Calculated properties

Calculations on the (100) surface of Sc2HfGe2 (P4/mbm) (14.2 Å film) with MVS yield a density of states within about 0.2 eV of the Fermi level of 0.908 states/eV per atom.